DFT results

Task: estimate the r2SCAN result for cobalt impurity at the CSL Σ3 (111)[1-10] symmetric tilt boundary in face-centred cubic iridium (most stable site, one solute atom per 0.77 nm²).
Answer: d_min(Co-Ir) at the Co solute 2.70 Å, q_Bader of the Co solute 0.60 e, local magnetic moment of the Co solute from Hirshfeld analysis 2.04 μB and Voronoi cell volume of the Co solute 13.9 Å3

Task: estimate the LDA result for barium-doped Hf0.5Zr0.5O2 in the polar Pca2_1 phase, Ba on 3.12% of cation sites with compensating V_O on 1.56% of O sites (clamped to the polar phase's (001) plane at 0% biaxial strain, in its own lowest orientation, one quasi-random Zr16Hf15BaO63 cell) (remark: not checked against measurements).
Answer: shortest axis of the pseudocubic unit cell 4.999 Å, intermediate pseudocubic lattice parameter 5.040 Å and longest pseudocubic axis 5.217 Å

Task: estimate the r2SCAN result for the undissociated screw dislocation in AlAs (space group F-43m) (Burgers vector 1/2⟨110⟩, line along ⟨110⟩, core structure: shuffle set, in the middle of a six-membered ring, dipole array with cores 20 Å apart) (remark: the same calculation in HSE06 missed its lab check).
Answer: highest occupied level relative to the bulk VBM (bulk band gap 1.81 eV) 0.25 eV and lowest unoccupied state above the bulk valence band maximum, for a bulk band gap of 1.81 eV 1.66 eV

Task: estimate the r²SCAN + one-dimensional multiphonon theory with HSE06 coupling result for a Pt dopant on an Al site (Pt_Al) in α-Al2O3 (space group R-3c) (net spin 1 μB at charge 0 and 2 μB at charge -1) (remark: other routes probably dominate; depends on where the coupling is taken; such values missed their lab check badly, and real capture can be far faster).
Answer: electron-capture cross section of the 0 charge state at 300 K, direct multiphonon process 6e-20 cm²

Q: What does RPBE ΔSCF on r²SCAN+rVV10 geometries give for a Cl atom (bonded to Zr; accepting an H bond from N; one of 4 alike) of intact adsorbed ZrCl4 on TiN(111) with a complete NH monolayer at the would-be N positions (coverage 1.08 per nm²) (remark: its lab check passed, but had no case like this; an idealized termination)?
A: The BE(Cl 2p3/2) relative to the Fermi edge with single-line experimental calibration is 197.90 eV.

Task: estimate the TASK result for O-site N near the a-Al2O3/a-InGaZn4O7 interface (1.0 Å into the amorphous InGaZn4O7 from interface 1, at a site bonded to 1 Al + 2 Ga + 1 Zn) (remark: one site in one model; one charge is only metastable; the glass itself may hold the carrier; includes a wider rearrangement of the stack; the same calculation in HSE06 missed its lab check).
Answer: (+1/0) charge transition level above the VBM of amorphous InGaZn4O7 -0.33 eV

Q: What does rev-vdW-DF2 give for the reaction Mo(N(CH3)2)4* → Mo(N(CH3)2)3* + N(CH3)2* on Mo(321) precovered with 5.4 CH3 per nm² (1.67 nm² cell) (remark: this method missed its lab check on clean surfaces' barriers; the layer rearranges into a higher form than its reference, and a lower one may exist; the search may have missed a lower arrangement of the layer)?
A: The reaction barrier measured from the adsorbed reactant is 0.11 eV and the energy of the activated complex relative to the reactant in the gas phase is -2.12 eV.

Q: What does r2SCAN give for an O atom (bonded to 1 In and 3 Zn; 3.14 Å from the defect) at an O vacancy (charge +2; the missing O was bonded to 2 In and 2 Zn; nearest metals Zn at 2.4 Å, In at 2.5 Å, Zn at 2.7 Å, In at 2.8 Å and Zn at 2.9 Å) in amorphous In-Zn oxide (In:Zn = 1:1) (remark: such values missed their lab check; a learned potential made the glass)?
A: The ¹⁷O C_Q is -2.61 MHz and the η (EFG) is 0.80.

Task: estimate the HSE06 result for an N vacancy near the interface of Si3N4 on Si(001) (2.1 Å into the amorphous Si3N4 from interface 1) (remark: one site in one model; shallow levels aren't counted; a lower state of another sort isn't counted).
Answer: equilibrium charge state at EF = E_VBM of Si 1 e and stable charge state at the Si CBM 0.00 e

Q: What does one-shot HSE06 on r²SCAN+rVV10 orbitals and geometries give for a self-supporting (011)-cut sheet of orthorhombic HfO2 (polar space group Pmn2_1, No. 31) made up of 5 layers of cations (indexed on a 3.4 × 5.1 × 3.8 Å cell, at -1.5% biaxial strain, bare, faces named by its polarization as cut) (remark: not checked against measurements; the film left that phase as it relaxed, and what it became depends on the search; the k-mesh can miss a band edge)?
A: The ionization energy I at the face with positive polarization charge is 7.77 eV, the IE of the P⁻ face is 7.77 eV, the P+ surface electron affinity is 2.08 eV, the E_vac − E_CBM at the negative polar face is 2.08 eV and the theoretical band gap (counting any surface states) is 5.69 eV.

Q: What does r²SCAN+rVV10 give for the etch step (*O)2Si(OH)2 + HF(g) → (*O)SiF(OH)2 + *OH (HF breaking the Si-O back bond, with a neighbouring group of the surface as the proton's relay) on amorphous SiO2 with 4.1 OH per nm² (at a site where one Si atom starts bonded to O at 1.60, O at 1.63, O at 1.64, O at 1.64 Å, 1.45 nm² cell) (remark: not checked against measurements; one patch of a glass that a learned potential made; one site of one small amorphous model; the surface is metastable, as it has a lower form)?
A: The binding energy of the reactant on the surface before reaction (negative if bound) is -0.78 eV.

Task: estimate the r²SCAN on r²SCAN+rVV10 geometries result for a C atom (in CHF2; bonded to H and 2 F, and to N of the surface) of reacted CF2 (turned into CHF2 (with H from the slab, on N)) on Si(100)-(2×1), with one NH2 and one H on each dimer, and every NH2 on the same side of the row (coverage 0.85 per nm²) (remark: other products may be lower; less sure, as electrons probably drifted into a level that the hole pulls down).
Answer: QTAIM charge of C in the presence of the core hole, including the hole's charge 0.49 e and adsorbate's uptake of Bader electrons in response to core ionisation (overstates the charge transfer) 0.89

Q: What does PBEsol give for Ca diffusing interstitially in CuAu-type InGaAs2 (an ordered alloy, path: the lowest for long-range travel within one plane, charge +2) (remark: not checked against measurements)?
A: The migration barrier Em is 1.16 eV.

Q: What does RPBE//rev-vdW-DF2 give for surface decomposition of AlH3Cl* to AlH2Cl* + H* on the Al termination of Ni2Al3(10-11)?
A: The reaction barrier measured from the adsorbed reactant is 0.34 eV.

Q: What does HSE06 on r²SCAN geometries give for an O atom (bonded to 2 Ga and 1 Zn; 2.79 Å from the defect) at an O vacancy with one H 4.0 Å away (charge -1; as H on metal; the missing O was bonded to 2 Ga and 2 Zn; the metals nearest to the vacant site are Ga at 1.3 Å, Zn at 1.8 Å, Zn at 2.1 Å, Zn at 3.2 Å and Zn at 3.4 Å) in Ga-Zn-O in the amorphous phase (Ga:Zn at. ratio 1:1) (remark: such values missed their lab check; a learned potential made the glass; metals trap two of the electrons; the sign means little, as η is near 1)?
A: The ¹⁷O C_Q is 4.87 MHz.

Q: What does HSE06 give for V_Si near the interface of a pseudomorphic Si0.5Ge0.5 epilayer on Si(001) (7.5 Å into the Si from interface 1, at a site bonded to 4 Si) (remark: one site in one model; this method missed its lab check)?
A: The A_iso(29Si) of the atom with the highest spin population, q = -1 is -363.4 MHz.

Q: What does r²SCAN+rVV10//rev-vdW-DF2 give for the reaction Ti(CH3NCH2)(N(CH3)2)Cl2* → Ti(N(CH3)2)Cl2* + CH3NCH2* on Si/Ti-terminated Ti5Si3(0001) (remark: this method puts whole depositions too far uphill; run without spin, with rev-vdW-DF2's change with spin added; the program warned about an electronic state)?
A: The reaction energy with each species adsorbed separately is -1.10 eV.

Q: What does r²SCAN+rVV10 give for the band of the Al-O stretch of OH bonded to Al (mixed with the skeletal bend at Ga bonded to five O; the lower in wavenumber of 2 such; one mode per cell) at the reacting site after the step O-AlMe(OiPr)* + H2O → O-Al(OH)(OiPr)* + CH4 (earlier: AlMe2(OiPr) monomer binds at O-H and loses Me as CH4) on amorphous InGaZnO4 with 6.9 OH per nm² (1.2 nm² cell) (remark: one small patch, and a learned potential made the glass; the product may have lower forms)?
A: The average length of the bonds undergoing the stretching vibration is 1.704 Å, the Cartesian interatomic force constant along the bond is 23.3 eV/Å² and the fraction of the band's vibrational character from the assigned motion is 36 %.

Task: estimate the optB88-vdW//rev-vdW-DF2 result for Al(C2H5)(acac) on Al-terminated NiAl(100) (acac: acetylacetonate) (remark: the same calculation in rev-vdW-DF2 missed its lab check).
Answer: energy of formation from Al(s), CH4(g), H2O(g) and H2(g) 1.32 eV

Task: estimate the LC-ωPBE-D3(BJ)/SMD//B3LYP-D4 result for the cleavage of the Mo–O bond by aqueous HF2⁻ in the MoO2(OH)-OMoO2OH cluster model of MoO3 (2 further explicit waters, etchant at 1 mol/L, an alternative to the lowest path found, a path on which the metal first binds the new group) (remark: this method missed its lab check; the metal has fewer neighbors than in many solids, so may react far more easily than its film; the metal may hold too few waters; ωB97M-V's barriers on metals are below measured ones; forms with a further bridge, which can be much lower, were left out).
Answer: ΔG‡ at 25 °C (maximum rise in G from the reactants or any prior minimum) 29.1 kJ/mol

Task: estimate the r²SCAN on PBEsol geometries result for disorder due to antisite defects in Co2Si (space group Pnma) (long-range order parameter 0.74, where 1 is ordered and 0 random, begun with parallel moments) (remark: any ferromagnetism of this host is weak, and may not be real; this functional tends to overestimate metals' moments).
Answer: mean absolute value of the on-site magnetic moments mi 0.65 μB and largest absolute magnetic moment on any atom 2.08 μB

Q: What does harmonic transition-state theory on r²SCAN+rVV10//rev-vdW-DF2 give for the reaction Al(iPr-amd)(CH3)2* → Al(CH3)2* + iPr-amd* on Co(0001) (iPr-amd: N,N'-diisopropylacetamidinate) (remark: the same calculation in rev-vdW-DF2 missed its lab check on barriers; its magnetic state may differ from rev-vdW-DF2's; the barrier may be far too high, as the path may not begin at the reactant's lowest pose; only an estimate, as no saddle converged)?
A: The lg(k_fwd/s⁻¹) at 200 °C is -2.0, the lg(k_fwd/s⁻¹) at 300 °C is 0.0, the lg(k_fwd/s⁻¹) at 400 °C is 1.5, the log10 of the backward rate constant in site⁻¹ s⁻¹ at 300 °C and unit coverages is -1.9 and the reactive sticking coefficient at 300 °C (log10) is -7.3.

Q: What does r²SCAN+rVV10 give for a gain peak (mostly the antisymmetric C-H stretch of CH3 bonded to Si) in the infrared difference spectrum (after less before, reacting groups only, field normal to the surface, 20 cm-1 line width) of the step SiMe3(NMe2) → SiMe3* + NMe2* on bare Ag(111) (1.2 nm² cell) (remark: such values missed their lab check in r2SCAN+rVV10; the product may have lower forms)?
A: The harm. freq. is 3060 1/cm.

Task: estimate the RPBE on r²SCAN geometries result for vacancy-mediated Co diffusion in NbSi2 (space group P6_222) (on Si's site, paired with a vacancy of Si).
Answer: local magnetic moment on Co in the most stable configuration 0.86 μB